Simulation summary

An O atom (bonded to 2 Ga and 1 Zn; 2.65 Å from the defect) at an O vacancy holding one H (charge +1; as H on metal; the missing O was bonded to 1 In, 2 Ga and 1 Zn; nearest metals Zn at 2.0 Å, Ga at 2.2 Å, In at 2.3 Å, Zn at 3.3 Å and Ga at 3.4 Å) in amorphous InGaZnO4 was studied in DFT (r2SCAN) (remark: not checked against measurements; a learned potential made the glass; includes a lasting rearrangement of the glass; without the cell's charged background, about 0.2 eV higher per unit of positive charge; with the core hole its sign may differ), where its initial-state O 1s core-level binding energy shift relative to the O average in the defect-free film equals 0.39 eV and its initial-state O 1s core-level binding energy shift relative to the same atom in the defect-free structure equals -0.08 eV.